DFT results

Within N12, Ag_{In} in rhombohedral GaIn3Rh3 (No. 166) (doped with 16.7% silver) is found to have an average DOS within approximately ±0.4 eV of the Fermi level of 0.473 states/eV per atom.
Within r²SCAN, tetragonal BiLa7N2Sb2 (No. 139) is found to have an average DOS within approximately ±0.4 eV of the Fermi level of 0.771 states/eV per atom.
Within GGA-PBEsol, Ga_{Zn} in monoclinic AlMg6Zn (No. 12) (1 in every 4 substituted) is found to have an average DOS within approximately ±0.4 eV of the Fermi level of 0.379 states/eV per atom.
A neutral Ba vacancy in BaGa2Ge2 (Cmcm) (30-atom cell) was studied in r²SCAN, where its average DOS within approximately ±0.4 eV of the Fermi level equals 0.210 states/eV per atom.
Ti3NbGe8 (C222) was studied in r²SCAN+SOC, where its average DOS within approximately ±0.4 eV of the Fermi level equals 0.306 states/eV per atom.
monoclinic FePd2Pt2 (No. 8) was studied in LDA, where its average DOS within approximately ±0.4 eV of the Fermi level equals 1.234 states/eV per atom, its spin polarisation in the vicinity of the Fermi level equals -17.34 % and its largest atomic spin magnetic moment equals 3.061 μB.
Cs2TaCl4I2 (I4/mmm) was studied in r²SCAN (remark: doubtful: a missing or small moment may come from starting with too little spin, or none), where its average DOS within approximately ±0.4 eV of the Fermi level equals 0.745 states/eV per atom.
Within LDA, In_{Sn} (site 6 of 7) in orthorhombic Ge2Si5Sn7 (No. 44) (1 in every 14 substituted) is found to have an average DOS within approximately ±0.4 eV of the Fermi level of 0.140 states/eV per atom.
Neutral Xe_{i} in rhombohedral AgBaGaMg (No. 160) (32-atom host supercell) was studied in HISS, where its average DOS within approximately ±0.4 eV of the Fermi level equals 0.422 states/eV per atom.
Within HSE, neutral Ni_{Ir} (8-fold site) in tetragonal Al4Ir2NiRh (No. 99) (32-atom host supercell) is found to have an average DOS within approximately ±0.4 eV of the Fermi level of 0.258 states/eV per atom.
Within SOGGA, a neutral Sn vacancy (site 3 of 3) in Sn3Ge7 (Imm2) (30-atom cell) is found to have an average DOS within approximately ±0.4 eV of the Fermi level of 0.259 states/eV per atom.
Within GGA-PBEsol, Cl_{C} in rhombohedral CInNi3 (No. 166) (1 in every 7 substituted) is found to have an average DOS within approximately ±0.4 eV of the Fermi level of 0.456 states/eV per atom.